Calculated properties

gas-phase dissociative electron attachment e⁻ + SiH3(OEt) → SiH2(OEt)⁻ + H by ωB97M-V//ωB97X-D3(BJ) (remark: not checked against measurements) => thermochemical threshold Eth(0 K) 2.55 eV